## Br1 Ca1 Cs1 I3 K1 (#44), on the lattice of CsRbCaBrI3
PBEsol results
lowest zone-center optical phonon frequency (negative if imaginary): -41.38 1/cm

## S5 Se1 Sn3 (#146), -1.5% uniaxial strain along [11-20]
r2SCAN+D3(BJ) results
lowest zone-center optical phonon frequency (negative if imaginary): 73.19 1/cm

## Ga2Te3 (I41md), +1.5% biaxial strain in the (001) plane
PBEsol results
lowest zone-center optical phonon frequency (negative if imaginary): 25.53 1/cm

## SrLa (P-6m2)
PET-OMat-S (machine-learned potential) results
lowest zone-center optical phonon frequency (negative if imaginary): 50.36 1/cm

## YTiS (P4/nmm)
PBEsol results
lowest zone-center optical phonon frequency (negative if imaginary): 92.10 1/cm

## C1 N3 Ti4 (#10)
PBEsol results
lowest zone-center optical phonon frequency (negative if imaginary): 221.3 1/cm
EPC constant λ: 0.493
conduction-electron mean free path at 300 K: 5.831 nm

## Ag3 Au2 (#166), on the lattice of Ni2Ag3
r2SCAN results
lowest zone-center optical phonon frequency (negative if imaginary): 49.64 1/cm

## Ca1 O1 (#194), +1.5% biaxial strain in the (0001) plane
r2SCAN results
lowest zone-center optical phonon frequency (negative if imaginary): 175.1 1/cm
average ε∞: 3.582
n∞ (orientational average): 1.893
refractive index difference ne − no: 0.018
experiment: unstrained Ca1 O1 (Fm-3m): refractive index 1.838 (free lime in clinker); unstrained Ca1 O1 (rock-salt, Fm-3m): electronic permittivity 3.3